Simulation summary

MnPd₂Sb (P4/mmm, #123), ferromagnetic by DFT-PBE -> theoretical energy gap 0.00 eV
vacancy-ordered double perovskite Cs₂PdI₆, uniaxial strain ε = +2% along [110] by DFT-HSE06 -> theoretical energy gap 0.45 eV
InGa₃SeS₃ (P3m1, #156), -3% uniaxial deformation along [0001], cell otherwise fixed by r2SCAN0 -> theoretical energy gap 2.74 eV
LiCrS₂ (C2/m, #12), +1.6% isotropic strain within the (001) plane by DFT-PBEsol -> theoretical energy gap 0.82 eV
K₂SnAs₂ (Ibam, #72) by HSE06@PBE -> theoretical energy gap 1.54 eV
ScAlN₂ (R3̄m, #166), +2% isotropic strain within the (112̄0) plane by GW (G₀W₀@PBE) -> theoretical energy gap 2.05 eV
ZnO (F-43m), +3% uniaxial strain along [111] by HSE06@PBE -> theoretical energy gap 2.36 eV; vs observed: unstrained ZnO (zinc blende, F-43m): band gap = 3.27 eV
RbCl (Fm-3m), on the lattice of KCl by GW (G₀W₀@PBE) -> theoretical energy gap 8.15 eV; vs observed: unstrained RbCl (Fm-3m): band gap = 8.3 eV